Calculated properties

dissociative electron ionisation of an isolated C2F3Br molecule into C2F3⁺, atomic bromine and 2 outgoing electrons, parent molecule: bromotrifluoroethylene by CCSD(T)//ωB97X-D3(BJ) (remark: a ground state's spin is unsure) → 0 K thermochemical threshold energy 13.57 eV
gas-phase dissociative ionization e⁻ + InMeCl → InMe + Cl⁺ + 2 e⁻ by r²SCAN-D4//ωB97X-D3(BJ) (remark: not checked against measurements) → 0 K thermochemical threshold energy 16.01 eV
gas-phase dissociative electron attachment e⁻ + Hf(SiH3)(OMe)3 → Hf(SiH3)(OMe)2⁻ + OCH3 by B2GP-PLYP-D3(BJ)//ωB97X-D3(BJ) (remark: not checked against measurements) → 0 K thermochemical threshold energy 4.95 eV
gas-phase dissociative electron attachment e⁻ + LiCp → Li⁻ + Cp by r²SCAN-D4//ωB97X-D3(BJ) (remark: not checked against measurements) → 0 K thermochemical threshold energy 3.02 eV
dissociative electron attachment to gas-phase MoO2ClI yielding MoO2Cl⁻ + I by ωB97M-V//ωB97X-D3(BJ) (remark: not checked against measurements; unsure, as CCSD(T) disagrees; a ground state's spin is unsure) → 0 K thermochemical threshold energy 0.07 eV
gas-phase dissociative electron attachment e⁻ + AlMe2(OSiMe3) → AlMe2⁻ + OSiMe3 by PBE0-D3(BJ)//ωB97X-D3(BJ) (remark: not checked against measurements) → 0 K thermochemical threshold energy 4.83 eV
the gas-phase dissociative electron attachment e⁻ + AlBr2 → AlBr⁻ + Br by B2GP-PLYP-D3(BJ)//ωB97X-D3(BJ) (remark: not checked against measurements) → 0 K thermochemical threshold energy 2.14 eV
gas-phase electron-impact dissociative ionization BH(PH3) + e⁻ → H⁺ + B(PH3) + 2e⁻ by PBE0-D3(BJ)//ωB97X-D3(BJ) (remark: not checked against measurements; a ground state's spin is unsure) → 0 K thermochemical threshold energy 17.67 eV
gas-phase dissociative ionization e⁻ + CF3OCHF2 → CF3O⁺ (much stretched) + CHF2 + 2 e⁻, parent molecule: difluoromethyl trifluoromethyl ether by r²SCAN-D4//ωB97X-D3(BJ) (remark: DFT may falsely share the charge between the ion's pieces) → 0 K thermochemical threshold energy 16.91 eV
dissociative electron attachment to gas-phase SiClBr2 yielding SiClBr⁻ + Br by B2GP-PLYP-D3(BJ)//ωB97X-D3(BJ) (remark: not checked against measurements) → 0 K thermochemical threshold energy 0.88 eV
gas-phase dissociative ionization e⁻ + TaCl(OEt) → TaCl⁺ + OEt + 2 e⁻ by r²SCAN-D4//ωB97X-D3(BJ) (remark: not checked against measurements; a ground state's spin is unsure; a structure keeps a stray imaginary mode) → 0 K thermochemical threshold energy 12.72 eV
gas-phase ion-pair formation e⁻ + GeMe3F → GeMe3⁺ + F⁻ + e⁻ by r²SCAN-D4//ωB97X-D3(BJ) (remark: not checked against measurements) → 0 K thermochemical threshold energy 8.77 eV
the gas-phase ion-pair formation e⁻ + SiI(OMe) → SiI⁺ + OCH3⁻ + e⁻ by PBE0-D3(BJ)//ωB97X-D3(BJ) (remark: not checked against measurements) → 0 K thermochemical threshold energy 10.38 eV
polar dissociation of an isolated SnCl2(OH2) molecule to SnCl2⁻ and H2O⁺ by electron impact by r²SCAN-D4//ωB97X-D3(BJ) (remark: not checked against measurements) → 0 K thermochemical threshold energy 11.39 eV
dissociative electron ionisation of an isolated GaCl2I molecule into GaCl2⁺, atomic iodine and 2 outgoing electrons by CCSD(T)//ωB97X-D3(BJ) (remark: not checked against measurements) → 0 K thermochemical threshold energy 11.03 eV
gas-phase dissociative ionization e⁻ + GaMeF → GaMe⁺ + F + 2 e⁻ by r²SCAN-D4//ωB97X-D3(BJ) (remark: not checked against measurements) → 0 K thermochemical threshold energy 11.97 eV
gas-phase dissociative electron attachment e⁻ + SiMe2(NHSiMe3) → SiMe(NHSiMe3) + CH3⁻ by ωB97M-V//ωB97X-D3(BJ) (remark: not checked against measurements) → 0 K thermochemical threshold energy 1.98 eV
polar dissociation of an isolated TiCl4(NH3) molecule to TiCl4⁻ and NH3⁺ by electron impact by r²SCAN-D4//ωB97X-D3(BJ) (remark: not checked against measurements) → 0 K thermochemical threshold energy 8.14 eV
O⁻ + RuOBr⁺ ion-pair channel of gas-phase RuO2Br under electron impact by B2GP-PLYP-D3(BJ)//ωB97X-D3(BJ) (remark: not checked against measurements; a ground state's spin is unsure) → 0 K thermochemical threshold energy 12.78 eV
dissociative electron capture by gaseous AlHCl2 to give AlHCl + Cl⁻ by ωB97M-V//ωB97X-D3(BJ) (remark: not checked against measurements) → 0 K thermochemical threshold energy 1.53 eV
the gas-phase dissociative ionization e⁻ + RuH2F2 → RuHF2 + H⁺ + 2 e⁻ by CCSD(T)//ωB97X-D3(BJ) (remark: not checked against measurements) → 0 K thermochemical threshold energy 16.01 eV
gas-phase negative-ion formation process TaI + e⁻ → I⁻ + Ta by PBE0-D3(BJ)//ωB97X-D3(BJ) (remark: not checked against measurements; includes a large, rough spin-orbit shift; a ground state's spin is unsure; an atom's spin-orbit lowering may be too small) → 0 K thermochemical threshold energy -0.18 eV
dissociative electron capture by gaseous ZrCl(OH)2 to give Zr(OH)2 + Cl⁻ by r²SCAN-D4//ωB97X-D3(BJ) (remark: not checked against measurements; a ground state's spin is unsure) → 0 K thermochemical threshold energy 1.89 eV
gas-phase dissociative ionization e⁻ + PhCF3 → Ph⁺ + CF3 + 2 e⁻, parent molecule: trifluoromethylbenzene by r²SCAN-D4//ωB97X-D3(BJ) → 0 K thermochemical threshold energy 12.59 eV
gas-phase ion-pair formation e⁻ + BH2(OtBu) → BH(OtBu)⁺ + H⁻ + e⁻ by r²SCAN-D4//ωB97X-D3(BJ) (remark: not checked against measurements) → 0 K thermochemical threshold energy 9.40 eV
the gas-phase dissociative ionization e⁻ + ZrCl2(OiPr) → ZrCl2⁺ + OiPr + 2 e⁻ by PBE0-D3(BJ)//ωB97X-D3(BJ) (remark: not checked against measurements) → 0 K thermochemical threshold energy 12.41 eV
gas-phase dissociative electron attachment e⁻ + Mo(CO)5(CNMe) → Mo(CO)5⁻ + CNMe, CNMe: methyl isocyanide by r²SCAN-D4//ωB97X-D3(BJ) (remark: not checked against measurements) → 0 K thermochemical threshold energy -0.22 eV
gas-phase dissociative ionization e⁻ + AlH(NEt2) → AlH + NEt2⁺ (rearranged) + 2 e⁻ by CCSD(T)//ωB97X-D3(BJ) (remark: not checked against measurements) → 0 K thermochemical threshold energy 7.57 eV
gas-phase electron-impact dissociative ionization ScCl3(PH3) + e⁻ → PH3⁺ + ScCl3 + 2e⁻ by PBE0-D3(BJ)//ωB97X-D3(BJ) (remark: not checked against measurements) → 0 K thermochemical threshold energy 10.66 eV
gas-phase dissociative ionization e⁻ + SiH3(Me-amd) → SiH2(Me-amd) + H⁺ + 2 e⁻, Me-amd: N,N'-dimethylacetamidinato by ωB97M-V//ωB97X-D3(BJ) (remark: not checked against measurements) → 0 K thermochemical threshold energy 17.36 eV
the gas-phase dissociative electron attachment e⁻ + GaCl2(NC4H8) → GaCl2⁻ + NC4H8, ligand: pyrrolidino by B2GP-PLYP-D3(BJ)//ωB97X-D3(BJ) (remark: not checked against measurements) → 0 K thermochemical threshold energy 0.17 eV
gas-phase GeCl2⁺ production via e⁻ + GeCl2(C2H4) → GeCl2⁺ + C2H4 + 2e⁻ by CCSD(T)//ωB97X-D3(BJ) (remark: not checked against measurements) → 0 K thermochemical threshold energy 10.38 eV